First-principles data

| crystal | symmetry | system | theory | remark | result |
|---|---|---|---|---|---|
| amorphous Ga-Zn mixed oxide with a molar Ga-to-Zn ratio of 1:2 | - | O atom (bonded to 1 Ga and 3 Zn; 3.20 Å from the defect) at an O vacancy (charge 0; the missing O was bonded to 1 Ga and 3 Zn; nearest metals Zn at 1.4 Å, Ga at 1.7 Å, Zn at 1.9 Å, Zn at 2.4 Å and Zn at 3.4 Å) | HSE06 on r2SCAN geometries | such values missed their lab check; a learned potential made the glass | ¹⁷O quadrupole coupling constant (C_Q) -3.71 MHz |
| monoclinic hafnia | - | O–Nb defect pair (O_i–Nb_Hf), in its lowest form at each charge | DD-r2SCAN | not checked against measurements | algebraically smallest eigenvalue of Pij, the elastic dipole tensor, in the -1 charge state with EF at the valence-band edge (positive if the crystal expands) -7.0 eV; middle eigenvalue of the elastic dipole tensor, charge state -1, EF at the valence band maximum (positive for lattice expansion) -3.7 eV; maximum eigenvalue of the elastic dipole tensor Pij for q = -1 and EF = E_VBM (positive = expansive) 5.4 eV |
| reaction Ru(CH2CHCHCH2)(PhEt)* → Ru(CH2CHCHCH)(PhEt)* + H* on Ru(10-15) precovered with 5.9 NH per nm² | - | 1.69 nm² cell, PhEt: ethylbenzene | harmonic transition-state theory on RPBE//rev-vdW-DF2 | the layer rearranges into a higher form than its reference, and a lower one may exist; the search may have missed a lower arrangement of the layer; may be too fast, as any rise to the separated fragments isn't counted; the reactant is unbound in this method, so this means little | log10(kf/s⁻¹) at 200 °C 5.2; log10(kf/s⁻¹) at 300 °C 6.6; log10(kf/s⁻¹) at 400 °C 7.5 |
| HfS2 (P-3m1) with As on 2.08% of the S sites (6.2×10²⁰ cm⁻³) | - | bulk layered crystal, periodic array of neutral dopants, at the undoped r2SCAN+rVV10 lattice, no spin-orbit coupling | r2SCAN on r2SCAN+rVV10 geometries | not checked against measurements; the valence band edge is ill-defined | calculated band center of the lowest spin-minority impurity band in the band gap, measured from the valence band maximum 0.10 eV; calculated bottom of the lowest in-gap impurity band (minority spin) above the VBM 0.02 eV; calculated top of the lowest minority-spin impurity band in the gap above the valence band edge 0.25 eV; occupancy of the lowest minority-spin impurity band in the band gap 100 %; percentage of the lowest minority-spin impurity band in the gap residing on As 26 %; weight of the lowest minority-spin in-gap impurity band on the atoms neighboring As 16 % |
| O interstitial near the amorphous SiO2/amorphous InGaZnO4 interface | - | 5.1 Å into the amorphous InGaZnO4 from interface 1, bonded to 1 O at charge +2, bonded to 1 Ga + 1 In + 1 Zn at charge 0 | HSE06 | one site in one model; its depth differs with its charge; this method missed its lab check | one third of the trace of the 17O hyperfine tensor A, atom with the most spin, charge state +1 -46.7 MHz |
| first intermediate in the wet HF/H3O⁺ etch of GeO2, cleaving the Ge-O bond of the cluster model Ge(OGeH3)(OH)2-OGeH3 in aqueous solution | - | 3 further explicit waters, etchant at 1 mol/L, its parts already together, associative path; at this point: adduct | B3LYP-D4/C-PCM | - | r(Ge–O_leaving) 1.782 Å; Ge-F bond length (entering group) 1.857 Å; bond angle between the newly attached and departing groups 92 deg |
| gas-phase ion-pair formation e⁻ + nacnac → CH3NC(CH3)CHC(CH3)NCH2⁺ + H⁻ + e⁻ | - | parent molecule: the neutral radical of the N,N'-dimethyl-2,4-pentanediiminato ligand | CCSD(T)//ωB97X-D3(BJ) | not checked against measurements | minimum energy thermochemically required for the reaction at 0 K 8.89 eV |
| N2H4 on EtCp-precovered Ir(111) (1.9 EtCp/nm²) | - | 1.61 nm² cell | optB88-vdW//rev-vdW-DF2 | the same calculation in rev-vdW-DF2 missed its lab check on clean surfaces | adsorption energy (negative values indicate binding) -1.34 eV |
| a single Zn adatom on Si(111), with one F on each top Si atom | - | - | transition-state theory on HSE06//r2SCAN+rVV10 | the same calculation in r2SCAN+rVV10 missed its lab check on barriers; an idealized termination; the prefactor is assumed, and may be tenfold off; only a scale, as the barrier is under 3 kT | per-path rate constant for hopping in the lowest-barrier direction at 25 °C 4.9e+12 s⁻¹; per-path rate constant for hopping in the lowest-barrier direction at 100 °C 6.5e+12 s⁻¹; per-path rate constant for hopping in the lowest-barrier direction at 250 °C 9.5e+12 s⁻¹; per-path rate constant for hopping in the lowest-barrier direction at 400 °C 1.3e+13 s⁻¹ |
| gas-phase ligand exchange Ga(CH3)3 + Si(CH3)3(N(CH3)2) → Ga(N(CH3)2)(CH3)2 + Si(CH3)4 | - | - | r2SCAN-D4//ωB97X-D3(BJ) | not checked against measurements | ΔH of reaction at 298 K -16.0 kJ/mol |
| amorphous In-Ga-Zn oxide (In:Ga:Zn = 2:1:2) | - | O atom (bonded to 2 In and 1 Zn; 2.68 Å from the defect) at interstitial H (charge -1; as a hydroxyl; nearest metals Ga at 2.3 Å, Zn at 2.4 Å, In at 2.9 Å, Zn at 3.1 Å and In at 3.3 Å) | HSE06 on r2SCAN geometries | such values missed their lab check; a learned potential made the glass; the structure isn't a minimum in HSE06; metals trap two of the electrons, and in HSE06 such forms are almost never as stable as charge +1; includes a lasting rearrangement of the glass | ¹⁷O quadrupole coupling constant (C_Q) 3.70 MHz |
| Q³ α-cristobalite SiO2(101) surface (4.9 SiOH nm⁻²) | - | band of the O-H stretch of hydrogen-bonded OH bonded to Hf and Si (one mode per cell) at the reacting site before the step O-HfCl3* + HCOOH → O-HfCl2(O2CH)* + HCl (earlier: HfCl4 binds at O-H and loses Cl as HCl), 1.6 nm² cell | rev-vdW-DF2 | - | mean internuclear distance r of the bonds taking part in the stretch 0.990 Å |
| (01-12) surface of InF3 | - | ligand transfer F* + TiCl4 → Cl* + TiFCl3, which hands Cl to a top In atom (originally bonded to 6 F; already with 2 Cl in place of as many F), 1.17 nm² cell | rev-vdW-DF2//r2SCAN+rVV10 | r2SCAN+rVV10 missed its lab check on barriers; a lower path may exist; no saddle was found; the ligand ends on another atom | activation barrier relative to the adsorbed state 1.25 eV |
| non-crystalline In–Ga–Zn oxide with [In]:[Ga]:[Zn] = 1:3:6 | - | Ga atom (bonded to 4 O; 3.74 Å from the defect) at an O vacancy holding one H (charge +1; as H on metal; the missing O was bonded to 2 Ga and 2 Zn; nearest metals Zn at 1.8 Å, Ga at 1.9 Å, Ga at 2.4 Å, Zn at 2.4 Å and Ga at 3.5 Å) | r2SCAN | such values missed their lab check; a learned potential made the glass | ⁷¹Ga quadrupole coupling C_Q (eQV_zz/h) 17.1 MHz; electric-field-gradient (EFG) asymmetry η 0.83 |
| gas-phase formation of WH3(O)Cl and AlH2Cl from WH2(O)Cl2 and AlH3 via ligand exchange | - | - | ωB97X-D3(BJ) | - | length of the new tungsten–hydrogen bond in the first reaction product 1.69 Å; W-H Mayer BO (bond formed, product 1) 0.95; W Hirshfeld charge (first product) 0.56 e; d(Al–Cl) of the new bond in the second product 2.10 Å; Al-Cl Mayer BO (bond formed, product 2) 1.18; charge on the aluminum centre in the second product by Hirshfeld partitioning 0.52 e |
| single N2 molecule in an interstitial position in amorphous 2:1 In-Ga oxide | - | charge 0, as an N2 molecule, with N bonded to In at 2.45 Å, and N bonded to no metal | r2SCAN | a learned potential made the glass | nitrogen–nitrogen bond length 1.094 Å; ω_max of the defect (harmonic, host fixed) 2383 cm⁻¹; ⟨q_Bader⟩ of those N atoms -0.05 e |
| Ge(100)(2×1)-Br, one Br atop each dimer atom | - | etch step (*Ge)2(*GeBr)GeBr + Cl(g) → (*Ge)2GeBrCl + *GeBr• (Cl• breaking the Ge-Ge dimer bond), 1.28 nm² cell | r2SCAN+rVV10 | - | d(Ge–Cl) of the new bond in the product 2.19 Å |
| non-crystalline In–Ga–Zn oxide with [In]:[Ga]:[Zn] = 2:1:1 | - | O atom (bonded to 1 In, 1 Ga and 2 Zn; 3.30 Å from the defect) at an O vacancy (charge 0; the missing O was bonded to 3 In and 1 Zn; nearest metals Zn at 1.5 Å, In at 2.1 Å, In at 2.1 Å, In at 2.6 Å and In at 3.5 Å) | LAK on r2SCAN geometries | such values missed their lab check; a learned potential made the glass; it may ionize in a larger cell | ¹⁷O quadrupole coupling constant (C_Q) 2.74 MHz |
| ZnS (zinc sulphide) | No. 216 | interstitial He atom at an intrinsic stacking fault (ISF) on (111), charge 0 | r2SCAN | not checked against measurements | segregation energy at the lowest-energy site in the fault (negative = bound) -0.172 eV |
| amorphous In-Zn mixed oxide with a molar In-to-Zn ratio of 1:2 | - | In atom (bonded to 6 O; 3.56 Å from the defect) at an O vacancy holding one H (charge -1; as H on metal; the missing O was bonded to 4 Zn; nearest metals Zn at 1.8 Å, Zn at 1.8 Å, Zn at 2.0 Å, Zn at 2.1 Å and Zn at 2.9 Å) | r2SCAN | not checked against measurements; a learned potential made the glass; it may ionize in a larger cell; metals trap two of the electrons, and in HSE06 such forms are almost never as stable as charge +1; without the cell's charged background, about 0.2 eV higher per unit of positive charge; with the core hole its sign may differ | In 1s BE shift (initial state only) vs. mean In BE of the defect-free film 0.10 eV; In 1s binding energy shift in the initial-state approximation, relative to the same atom without the defect 0.04 eV |
| amorphous Ga-Zn mixed oxide with a molar Ga-to-Zn ratio of 5:1 | - | O atom (of a hydroxyl; neighbours Ga at 1.96 Å (which has 5 O), Ga at 1.97 Å (5 O); H at 1.005 Å; 1.01 Å from the defect) at interstitial H (charge +1; as a hydroxyl; nearest metals Ga at 2.3 Å, Ga at 2.4 Å, Ga at 2.5 Å, Ga at 2.6 Å and Ga at 3.4 Å), 1 eV broadening, energy scale calibrated to ZnO's measured peak | r2SCAN with a full core hole | not checked against measurements; a learned potential made the glass; includes a lasting rearrangement of the glass | absolute height of the 1st of 5 peaks in the oxygen K-edge absorption spectrum 1.08 Mb; O K-edge absorption cross section at the 2nd of 5 peaks 1.13 Mb; O K-edge absorption cross section at the 3rd of 5 peaks 1.09 Mb; O K-edge XAS intensity at the top of peak 4 of 5 (as a cross section) 0.58 Mb; O K-edge XAS intensity at the top of peak 5 of 5 (as a cross section) 0.50 Mb |
| polar orthorhombic (Pca21) HfO2 with Eu on 6.25% of the cation sites and compensating vacancies on 1.56% of the O sites | - | stress-free, one quasi-random Hf30Eu2O63 cell, uniform polarization reversal through the tetragonal structure | r2SCAN+rVV10 | not checked against measurements; the tetragonal structure is distorted | energy barrier to polarisation reversal, ΔEb 71.1 meV per formula unit; reaction energy of polarization switching, E_final − E_initial, without dopant rearrangement 26.5 meV per formula unit; Ps along c (ΔP/2) 49.0 μC/cm2 |
| NH2 on chlorinated α-Al2O3(0001) whose surface carries 5.1 terminal Cl and 5.1 bridging OH groups per square nanometre | - | coverage 0.73 per nm², intact | r2SCAN+rVV10 | at best metastable, as a reacted form is lower in r2SCAN+rVV10 | E_def,surf 0.77 eV; deformation energy of the adsorbate 0.02 eV; interaction energy between the distorted adsorbate and distorted surface -2.09 eV; nonlocal vdW term of the adsorption energy -0.16 eV; adsorption ΔZPE 0.18 eV; highest harmonic vibrational frequency of the adsorbate 3533 cm⁻¹ |
| hexagonal lanthana | - | Sn dopant on a La site, net spin 0 μB at charge +1 and 1 μB at charge 0, in a metastable form at charge +1 | DD-r2SCAN | one charge is never the lowest (negative U); such values missed their lab check | vertical emission energy for radiative electron capture at charge state +1 1.22 eV; vertical optical transition energy for electron ionization at q = 0 4.08 eV |